Zr3Pt4 in R-3, Co substituting for Pt (site 1 of 3), 1 in 16
functional: GGA-PBEsol
substitution energy E_sub: 1.22 eV